{"compound": "tetragonal InBP2", "space_group": "P-4m2", "system": "point defect Ge_In, 1 in 8", "method": "PBE", "substitution energy [eV]": 0.5}
{"compound": "HfNbSe4", "system": "two-dimensional crystal", "method": "PBE", "density of states within about 0.4 eV of the Fermi level [states/eV per atom]": 0.433}
{"compound": "rhombohedral BiAsSeTe2", "space_group": "R3m", "system": "two-dimensional crystal, 2 layers", "method": "r²SCAN", "remark": "doubtful", "electron affinity [eV]": 4.3}
{"compound": "LuHf2Zr", "space_group": "P-6m2", "method": "MACE-MPA-0 (machine-learned potential)", "volume [Å³/atom]": 24}
{"compound": "tetragonal germanium(IV) sulfide", "space_group": "P4_2/nmc", "system": "two-dimensional crystal, 1 layer", "method": "HSE06@PBE", "ionization energy [eV]": 6.3}
{"compound": "monoclinic ZrPtSe3Te", "space_group": "Cm", "system": "two-dimensional crystal, 1 layer", "method": "rev-vdW-DF2", "remark": "doubtful", "work function [eV]": 4.6}
{"compound": "rhombohedral Sn4As3", "space_group": "R-3m", "system": "neutral point defect v_Sn (6-fold site), 28-atom cell, Sn-rich", "method": "LAK", "remark": "doubtful: it includes the strain energy of another functional's geometry", "formation energy [eV]": -0.1}
{"compound": "rhombohedral MgZn3O4(11-20)", "space_group": "R3m", "system": "8.1 Å film", "method": "rigid-ion Morse (force field)", "surface energy [J/m2]": 1.3}
{"compound": "AlGaTe2", "system": "two-dimensional crystal", "method": "HSE06@PBE", "ionization energy [eV]": 5.3}
{"compound": "trigonal Y6Cd2AlGaS14", "space_group": "P3", "method": "PET-MAD-S 1.6 (machine-learned potential)", "volume [Å³/atom]": 21}
{"compound": "2H-tantalum(IV) sulfide", "system": "two-dimensional crystal, 2 layers", "method": "LDA", "cleavage energy [J/m2]": 0.3}
{"compound": "cubic GeC7", "space_group": "P-43m", "system": "neutral point defect v_C (next to 4 C), 32-atom cell, Ge-rich", "method": "SevenNet-0 (machine-learned potential)", "formation energy [eV]": 2.7}
{"compound": "AlBN2", "space_group": "R3m", "system": "(11-20) surface, 8.5 Å film", "method": "PW91", "electron affinity [eV]": 2.6}
{"compound": "orthorhombic KHg2(110)", "space_group": "Imma", "system": "6.5 Å film", "method": "LDA", "remark": "doubtful", "work function [eV]": 3.1}
{"compound": "monoclinic W2MoS5Se", "space_group": "Cm", "system": "two-dimensional crystal, 1 layer", "method": "PBE", "remark": "doubtful", "ionization energy [eV]": 5.8}
{"compound": "trigonal In6P3SbAs2(10-10)", "space_group": "P31m", "system": "19.2 Å film", "method": "r2SCAN+rVV10", "ionization energy [eV]": 5.0}